DFT results

chalcopyrite BeSnN$_{2}$ | DFT (r2SCAN) | bulk modulus B$_{0}$ 169 GPa
Li$_{3}$WO$_{4}$ (No. 2) | hybrid DFT (HSE06) | computed smallest direct band-gap energy E$_{g}$,dir 2.14 eV
V$_{4}$GaSnC$_{2}$ (No. 187) | DFT (r2SCAN) | modulus of elasticity in shear 105 GPa | Young's modulus E 261 GPa
Sr$_{2}$ZnTeO$_{6}$ (No. 12) | G₀W₀@r²SCAN (with r²SCAN's spin-orbit coupling added) | computed direct QP gap (G₀W₀+SOC) 4.12 eV | computed direct QP gap minus fundamental QP gap (G_0W_0, SOC included) 0.00 eV
cubic lead magnesium tungstate | DFT (r2SCAN) | modulus of elasticity in shear 72 GPa | Young's modulus E 185 GPa
Mg3MnO4 (I4/mmm) | r²SCAN+U | site magnetic moment (max.) 4.16 Bohr magnetons | magnetization 0.00 T | lowest energy among non-FM spin configurations, referenced to FM -48 meV per magnetic atom
Ti2GaN (P63/mmc) | r²SCAN, quasi-harmonic to first order | r²SCAN orientation-averaged coefficient of linear thermal expansion at 300 K 8.0 10⁻⁶/K | r2SCAN average linear TEC in the range 300–1000 K 9.3 10⁻⁶/K | thermodynamic Gruneisen parameter γ$_{th}$ at T = 300 K from the r2SCAN meta-GGA 1.52 | r2SCAN thermal pressure coefficient at 300 K 4.00 MPa/K | axial thermal expansivity along a at T = 300 K from r²SCAN 8.7 10⁻⁶/K | linear thermal expansion coefficient along the b axis at 300 K (r2SCAN) 8.7 10⁻⁶/K
SbSe$_{2}$ (No. 12) | hybrid DFT (HSE06) | computed smallest direct band-gap energy E$_{g}$,dir 1.46 eV
Ca$_{2}$ZrTiGe$_{2}$O$_{10}$ (No. 2) | G₀W₀@r²SCAN, before the exciton | computed fundamental gap from G0W0 without electron–hole interaction 5.57 eV
chalcopyrite ZnSnP2 (I-42d) | an optimally tuned hybrid (PBE-based) | short-range HFX fraction α$_{SR}$ (tuned) 21.5 % | spread of the WF selected for tuning 3.05 Å²
merwinite (tricalcium magnesium disilicate) | hybrid DFT (HSE06) | computed smallest direct band-gap energy E$_{g}$,dir 6.85 eV
A-site-ordered perovskite SrCu$_{3}$Sn$_{4}$O$_{12}$ | r²SCANh | average volume per atom 11.3 Å³ per atom
γ-CuBr (F-43m) | r²SCAN+rVV10 | ρ 5.38 g/cm3 | signed distance to the hull of all other phases (positive above) 52 meV per atom | cohesive energy of the solid 3.11 eV atom⁻¹; vs observed: density 5.05 g/cm³, cohesive energy 134.8 kcal/mol (298 K)
Tl$_{2}$SnSb$_{2}$Se$_{6}$ (No. 147) | HSE06 with spin-orbit coupling | computed band gap E$_{g}$ 1.05 eV
Li$_{2}$CaP$_{2}$ (No. 139) | LAK | average volume per atom 17.3 Å³ per atom
AgMgGaSe3 (Cm), (010) surface | r²SCAN+rVV10 | ionisation energy 5.86 eV